Computed values

Crystal & Symmetry & Theory & Energy of formation [eV/atom] \\
\hline
Sc3InGaN5 & R3m & r2SCAN+rVV10 & -1.4 \\
Na$_{2}$MoSe$_{4}$ & P-62m & GGA-PBE & -0.5 \\
Al$_{6}$O & R-3m & GGA-PBEsol & -0.4 \\
CsK4 & C2/m & DFT-LDA & 0.0 \\